1. CuAg2SiS4 (I-4, no. 82), neutral V_Cu center, 32-atom cell, chemical potentials of the pure elements: PET-OMAD-S (machine-learned potential) formation energy 1.29 eV
2. Sr3AuSn3 (P-1), neutral Sr vacancy (7-fold site), 28-atom cell, from the pure elements: r²SCAN+D3(BJ) formation energy 2.96 eV